{"formula": "intermetallic Au₈Sn", "sg": "I4/mmm", "xc": "OFR2", "electronic DOS in a window of about ±0.2 eV centered on the Fermi energy [states/eV per atom]": 0.307}
{"formula": "Hg₄STe₃", "sg": "P-4m2", "case": "Sb_Te defect (site 2 of 2), 8.33% Sb doping", "xc": "PBEsol", "remark": "doubtful", "total spin moment per cell [μB]": 0.233, "maximum site-projected spin moment [μB]": 0.034}